{"formula": "HgSnF6", "sg": "R-3, no. 148", "xc": "r2SCAN meta-GGA", "heat of formation [eV atom⁻¹]": -2.3}
{"formula": "Be11Si7O22N2", "sg": "P1, no. 1", "xc": "r2SCAN meta-GGA", "min. optical phonon freq. [1/cm]": 163, "spectral width with ε′ < 0 between 770 and 1250 cm⁻¹ [1/cm]": 98}
{"formula": "Li3ScTa2Ir3Ga2As", "sg": "Imm2, no. 44", "xc": "MPB, on r2SCAN with the gap of HSE06", "minimum pitch between two waveguides at 1550 nm [nm]": 803}
{"formula": "In4Se3S", "sg": "P63mc", "xc": "ensemble Monte Carlo (on r2SCAN's valleys corrected by HSE06)", "(v_peak − v_d(2E_peak))/v_peak for electrons [%]": 31, "maximum electron drift velocity [10⁷ cm/s]": 1.40, "E-field to attain 90% of max. electron velocity [kV/cm]": 16, "longitudinal electron mobility (∥ E, Monte Carlo) [cm²/(V s)]": 1100, "electric field at peak electron drift velocity [kV/cm]": 23, "average carrier energy for electrons under a 100 kV/cm applied field [eV]": 0.585}
{"formula": "MgHf3Pt3CuSn3Sb", "sg": "R3m, no. 160", "case": "temperature: 300", "xc": "Boltzmann equation in PET-MAD, on a structure that the potential relaxed and DFT didn't", "wave-like tunneling fraction of κ_L at 300 K from the Boltzmann transport equation with a machine learning potential [%]": 1.33, "four-phonon scattering fraction for heat-carrying phonons at 300 K (BTE, MLIP) [%]": 5.0, "mean free path above which phonons carry half of the heat at 300 K (Boltzmann transport, machine-learned potential) [nm]": 52.7, "a-axis lattice thermal conductivity at 300 K (BTE, machine-learned potential) [W/m·K]": 7.09, "phononic thermal conductivity κ_ph parallel to the crystallographic b axis at 300 K from the BTE with a machine learning potential (MLP) [W/m·K]": 7.09, "c-axis κ_lat at 300 K from Boltzmann transport with a machine-learned force field [W/m·K]": 4.03}
{"formula": "Sc3Si5", "sg": "P-62m, no. 189", "xc": "the RPA on the rivals' mixture (on r2SCAN's orbitals)", "RPA energy with respect to decomposition products [meV/atom]": 56}
{"formula": "ordered CdSe0.75S0.25", "sg": "P6_3mc, no. 186", "xc": "r2SCAN meta-GGA", "phononic thermal conductivity κ_ph parallel to the crystallographic a axis at 300 K from the BTE at the r2SCAN level [W/m·K]": 6.71, "lattice thermal conductivity along the b axis at 300 K (BTE, r2SCAN) [W/m·K]": 6.71, "c-axis phonon thermal conductivity κ_ph at T = 300 K (Boltzmann transport equation, r²SCAN meta-GGA) [W/m·K]": 7.41, "mean free path above which phonons carry half of the heat at 300 K (Boltzmann transport, r²SCAN) [nm]": 277.9, "direction-averaged phonon thermal conductivity of the isotopically pure crystal at 300 K from the Boltzmann transport equation with r2SCAN [W/m·K]": 7.06, "four-phonon contribution to the total scattering rate of heat-carrying phonons at 300 K (r2SCAN) [%]": 39}
{"formula": "TiMoC2", "sg": "P63/mmc", "case": "(10-10) surface", "xc": "r2SCAN meta-GGA", "workfunction [eV]": 4.1}